Computed values

Within r²SCAN, ScZrRuRh [P4mm, No. 99] is found to have a field gradient Vzz (Sc) of 0.08 ×10²¹ V/m², a field gradient's asymmetry (Sc) of 0.00, a quadrupole coupling size (Sc) of 0.439 MHz, a highest NQR line (Sc) of 0.094 MHz, a field gradient Vzz (Zr) of 1.08 ×10²¹ V/m² and a field gradient's asymmetry (Zr) of 0.00.